Q: What does r²SCAN give for CuCaBaO$_{3}$ (C2/m)?
A: The bulk over shear modulus is 1.98, the longitudinal sound speed is 5.64 km/s, the transverse sound speed is 3.10 km/s, the mean sound speed is 3.46 km/s, the Debye temperature is 421 K and the minimum lattice thermal conductivity is 1.1 W/(m K).

Q: What does r²SCAN give for Sn$_{2}$IrNiMg$_{2}$Li$_{2}$ (P$\bar{4}$m2)?
A: The mean Bader charge (Li) is 0.84 e, the mean Bader charge (Mg) is 1.56 e, the mean Bader charge (Ni) is -1.26 e, the mean Bader charge (Ir) is -2.39 e and the mean Bader charge (Sn) is -0.58 e.